HSE06 run on hexagonal La2O3 in P-3m1, Ti on La's site, net spin 0 μB at charge +1 and 1 μB at charge 0 finished: transition level above valence band (+1/0) = 4.08 eV, transition level below conduction band (+1/0) = 1.16 eV